Computed values

We ran PBEsol on oxygen at the asymmetric (8 -9 1 5)/(4 -3 -1 -15) grain boundary with 86° misorientation in hexagonal close-packed ruthenium (lowest configuration found in the search, areal density 3.86 solute atoms/nm²) (remark: not checked against measurements; the solute changed the boundary's structure; a lower structure may exist) and found that its average E_seg per solute atom with respect to the preferred site in bulk Ru, negative if bound is -2.88 eV.
When the reactant complex of the gas-phase ligand exchange SiH3N(CH3)2 + Al(C2H5)3 → SiH3CH2CH3 + Al(N(CH3)2)(C2H5)2 (multiplicity = 1) is calculated with PW6B95-D3(BJ)//ωB97X-D3(BJ) (remark: not checked against measurements), the ΔH_298 with respect to the isolated reactants is -93.1 kJ mol⁻¹.
We ran HSE06 on the O–vacancy complex (O_N–V_Si) in sinoite (Si2N2O) (charge 0, spin 1/2, about C1 symmetry, nucleus: N with 1 N at 1.39 Å and 2 Si at 1.79 to 1.89 Å, 1.39 Å from the atom with the most spin) and found that its l = 1 component of the spin population in the atom's PAW sphere is 0.217 electrons.
When the gas-phase oxidative addition of HI to RhCl(CO) to form RhHClI(CO) is calculated with transition-state theory with Eckart tunneling on CCSD(T)//ωB97X-D3(BJ) (remark: the same calculation in ωB97M-V missed its lab check on rates; needs a change of spin, so may be far slower; overstated, as the saddle lies below the reactants; may be far slower at low pressure; its basis overbinds saddles with such heavy atoms, so the barrier is probably too low), the log10 of the singlet-channel high-pressure limiting rate coefficient in cm³ molecule⁻¹ s⁻¹ at 100 °C is -9.6, the log10 of the singlet-channel high-pressure limiting rate coefficient in cm³ molecule⁻¹ s⁻¹ at 200 °C is -9.5, the log10 of the singlet-channel high-pressure limiting rate coefficient in cm³ molecule⁻¹ s⁻¹ at 300 °C is -9.5 and the log10 of the singlet-channel high-pressure limiting rate coefficient in cm³ molecule⁻¹ s⁻¹ at 400 °C is -9.5.
We ran r2SCAN on an O atom (bonded to 3 In and 1 Ga; 2.88 Å from the defect) at interstitial H (charge +1; as a hydroxyl; nearest metals In at 2.4 Å, In at 2.8 Å, Zn at 2.8 Å, In at 2.8 Å and In at 2.9 Å) in amorphous In-Ga-Zn oxide (In:Ga:Zn = 3:1:1) (remark: such values missed their lab check; a learned potential made the glass; the sign means little, as η is near 1) and found that its nuclear quadrupole coupling constant C_Q of ¹⁷O is 2.51 MHz and its EFG tensor asymmetry is 0.94.
We ran r2SCAN on a free-standing 1.24 nm diameter [111] nanowire of Ta in Im-3m (19 atoms per repeat, 300 K, current along the wire) (remark: not checked against measurements; magnetic here, unlike the bulk, perhaps spuriously; functionals differ widely on its moments) and found that its conductance in the ballistic limit is 11.6 G₀, its ballistic conductance normalised to cross-sectional area is 0.745 ×10¹⁵ S/m², its (G_bal/A)/(G_bal/A)_bulk is 0.437, its CRTA conductivity divided by the bulk value at identical τ is 0.197 and its majority-spin fraction of the ballistic conductance is 53 %.
We ran r2SCAN on tetragonal (P42/nmc) ZrO2 with Sm on 18.8% of the cation sites and compensating vacancies on 4.69% of the O sites (stress-free, one quasi-random Zr26Sm6O61 cell) (remark: the same calculation in r2SCAN+rVV10 missed its lab check; the polar phase is strongly distorted; the tetragonal cell is distorted, and is tetragonal only on average; nearer to cubic than to tetragonal) and found that its relative energy with respect to the ferroelectric Pca2_1 phase is -49.9 meV per formula unit.
When the elementary step CH3N(C)CH3* + * → CH3N(C)CH2* + H* on Co(0001) is calculated with harmonic transition-state theory on RPBE//rev-vdW-DF2, the log10 of the forward rate coefficient in s⁻¹ at 200 °C is -3.9, the log10 of the forward rate coefficient in s⁻¹ at 300 °C is -1.2, the log10 of the forward rate coefficient in s⁻¹ at 400 °C is 0.7 and the lg(k_rev/s⁻¹) at 300 °C, site-normalised, unit coverages is 7.2.
We ran LDA on rescaled PBEsol geometries on the ledge along [011] on the (100) surface terminated by the Al layer of AlNi in No. 221 (unreconstructed single-layer step, from vicinal (6 -1 1) with terrace width 12.2 Å, most stable edge termination in PBEsol at midpoint chemical potentials, its lowest-coordinated atom being 7-fold coordinated Al, deficient by 1 Al per period relative to the bulk and terraces) (remark: the same calculation in r2SCAN+rVV10 missed its lab check) and found that its ledge energy per edge period with μ at the mean of its pure-element bounds is 414 meV, its E_step per unit length (μ midway between the pure-element limits) is 103.3 meV/Å, its step formation energy per period in the Ni-rich limit (μ_Ni of pure Ni) is -295 meV and its step formation energy per period in the Al-rich limit (μ_Al of pure Al) is 1124 meV.
We ran transition-state theory on ωB97M-V//r2SCAN+rVV10 on the reaction O-H* + SiMe3(NMe2) → O-SiMe3* + HNMe2 (SiMe3(NMe2) = (dimethylamino)trimethylsilane) on SiOCH model surface of methylated a-SiO2 (2.8 Si-CH3/nm², 1.4 OH/nm²) (cell footprint 1.45 nm², gas pressure set to 10 Pa) (remark: r2SCAN+rVV10 missed its lab check on sticking probabilities; one patch of a glass that a learned potential made; the slab may have a lower form) and found that its Arrhenius activation energy of the surface reaction starting from the adsorbed state at 250 °C is 0.56 eV, its lg(k/s⁻¹) for the reaction starting from the adsorbed state, 250 °C is 6.5, its log10 k_r (reverse reaction, k_r in s⁻¹) at 250 °C is -0.6 and its log10 of the probability of reaction per gas-surface collision at 250 °C is -4.7.
When the gas-phase ion-pair formation e⁻ + GaBr3(C2H4) → GaBr3⁻ + C2H4⁺ + e⁻ is calculated with PBE0-D3(BJ)//ωB97X-D3(BJ) (remark: not checked against measurements), the reaction threshold energy from thermochemistry at 0 K is 8.59 eV.
We ran r2SCAN + T-matrix and Boltzmann transport on a substitutional H impurity at the N site (H_N) in BN in No. 216 ([defect] = 1×10²⁰ cm⁻³, q = +2, ignoring scattering from mobile carriers) (remark: this method missed its lab check on dopants that give free carriers; the defect's scattering is probably a little low) and found that its lattice thermal conductivity at room temperature with a boundary scattering length of 20 nm is 52.3 W m-1 K-1, its lattice thermal conductivity at room temperature with a boundary scattering length of 100 nm is 117 W m-1 K-1 and its lattice thermal conductivity at room temperature with a boundary scattering length of 1000 nm is 205 W m-1 K-1.
We ran PBEsol ΔSCF on r2SCAN+rVV10 geometries on a C atom (bonded to H and 2 C; one of 3 alike) of intact adsorbed MgCp2 on amorphous InGaZnO4 with 6.9 OH per nm² (coverage 0.86 per nm²) (remark: its lab check passed, but had no case like this; one small patch, and a learned potential made the glass; the surface is metastable, as it has a lower form; partly dissociated, with a bond stretched by over 18%; a bond of the surface opens) and found that its C 1s XPS peak position on a binding-energy scale zeroed at the adsorbate-free surface's vacuum level and calibrated with one measured line is 288.67 eV.
When the dissociative attachment of a free electron to HfFCl3 (gas phase, products HfCl3⁻ and F) is calculated with ωB97M-V//ωB97X-D3(BJ) (remark: not checked against measurements), the reaction threshold energy from thermochemistry at 0 K is 5.52 eV.
We ran HSE06 + Boltzmann transport with a constant mean free path on Pd2Be in I4/mmm (r2SCAN structure) (remark: not checked against measurements) and found that its orbital MR (B ⊥ I, Bλ = 100 T nm, three-axis average) is 0.30 %, its orbital MR (B ⊥ I, Bλ = 1000 T nm, three-axis average) is 13 %, its ordinary (orbital) longitudinal magnetoresistance averaged over three axes at a field–mean-free-path product of 100 T nm is 0.12 % and its ordinary (orbital) longitudinal magnetoresistance averaged over three axes at a field–mean-free-path product of 1000 T nm is 3.9 %.
We ran RPBE//rev-vdW-DF2 on Ti(cyclo[CCHCHCHCH])Cp adsorbed on Si-terminated C49-TiSi2(021) (axes a < c < b) (remark: the same calculation in rev-vdW-DF2 missed its lab check) and found that its E_form (ref. Ti(s), CH4(g), H2(g)) is 10.96 eV.
When a Zn atom (with a share of the trapped electrons; neighbours O at 1.89, 2.00 and 2.20 Å; nearest metal Ga at 2.35 Å; 4.73 Å from the defect) at interstitial H (charge -1; as a hydroxyl; nearest metals Zn at 2.4 Å, Zn at 2.4 Å, Zn at 2.4 Å, Ga at 2.9 Å and Zn at 2.9 Å) in amorphous Ga-Zn oxide (Ga:Zn = 1:5) is calculated with r2SCAN (remark: such values missed their lab check; a learned potential made the glass; metals trap two of the electrons, and in HSE06 such forms are almost never as stable as charge +1), the ⁶⁷Zn quadrupolar coupling constant C_Q is -27.3 MHz and the EFG tensor asymmetry is 0.73.
When a Si vacancy (V_Si) in Hf2Si in No. 140 is calculated with r2SCAN (remark: not checked against measurements), the activation volume of migration along the c axis is 3.3 Å^3, the effective attempt frequency from the Vineyard formula, c direction is 24 THz and the magnitude of the imaginary frequency at the saddle point along c is 5.6 THz.
We ran a mean-field microkinetic model on r2SCAN+rVV10//rev-vdW-DF2 (worse than guessing on published processes) on thermal atomic layer deposition of rhodium on Rh(111) by sequential exposure to Rh(EtCp)(CO)2, CH3CH2I and H2 (doses: 10 Pa for 2 s then 100 Pa for 10 s then 100 Pa for 10 s, with 5 s purges) (remark: this model missed its lab check; the model has no sink for the precursor's carbon, so any that stays limits growth; the slab's lower magnetic state isn't used; no growth of Rh; that may be false, as this functional puts deposition too far uphill; not yet steady) and found that its net GPC (Rh, 100 °C) is 0.036 atoms/nm².
When the gas-phase reaction Ta(OtBu)5 + H2S → Ta(OtBu)4(SH) + tBuOH is calculated with ωB97M-V//PBE0-D3(BJ) (remark: not checked against measurements), the ΔH_rxn at 298 K is 20.8 kJ mol⁻¹, the ΔG_rxn at 298 K and 1 bar is 9 kJ mol⁻¹, the ΔG_rxn at 500 K and 1 bar is 0.0 kJ mol⁻¹ and the ΔG_rxn at 700 K and 1 bar is -11 kJ mol⁻¹.
We ran r2SCAN with HSE06 band edges on a substitutional P impurity at the O site (P_O) in B-Ta2O5 (8f site, CN = 2 (Ta), mean bond length 1.92 Å, with elemental-phase reservoirs) (remark: a lower state may be missing; an unsure finite-size correction; not checked against measurements) and found that its defect formation energy at mid-gap is 1.50 eV and its q minimizing the formation energy E_f(q) at E_F = E_g/2 above the VBM is 7 e.
When a Ti interstitial (Ti_i) in monoclinic HfO2 (charge +2, atom: Hf with 7 O at 2.07 to 2.25 Å and 1 Ti at 2.53 Å, 2.5 Å from the defect) is calculated with r2SCAN (remark: the ground state's spin is unsure), the QTAIM atomic charge of Hf in the ground state is 2.46 e and the change in Hf Bader charge relative to the perfect crystal is -0.19 e.
When the reaction O-H* + O-Hf(NMe2)3* → (O)2Hf(NMe2)2* + HNMe2 (later ligand exchange; following O-H* + Hf(NMe2)4 → O-Hf(NMe2)3* + HNMe2; the grafted Hf is bonded to one O and two OH of the surface) on hexagonal La2O3(0001) hydroxylated to 10.0 OH/nm² (1.20 nm² surface cell) is calculated with r2SCAN+rVV10, the d(H–N) at the TS (bond formed) is 1.40 Å, the transition-state interatomic distance of the O–H bond broken in the reaction is 1.15 Å, the transition-state interatomic distance of the Hf–N bond broken in the reaction is 2.39 Å and the lower bound on ν_imag at the transition state is 676 cm⁻¹.
When an Al atom (bonded to 3 C, and to 3 O of the surface) of intact adsorbed AlMe3 on clean α-Al2O3(0001) (surface concentration Γ = 0.73 nm⁻²) is calculated with HSE06 ΔSCF on r2SCAN+rVV10 geometries (remark: its lab check passed, but had no case like this; at best metastable, as a reacted form is lower), the Al 2p3/2 chemical shift referenced to the substrate's own Al 2p3/2 line is 1.25 eV.